r2SCAN predicts that LaYAl2O6 (R32) (+1.2% uniaxial strain along [11-20]) has a long-wavelength refractive index (mean over directions) of 2.038.
PBEsol gives Al3GaAs4 (No. 38) (-3% uniaxial strain parallel to [100]) (remark: doubtful) a long-wavelength refractive index (mean over directions) of 3.226. Measurements on Al0.75Ga0.25As (alloy, F-43m) find a refractive index of 3.08 (film, at 1310 nm, m-line grating coupling).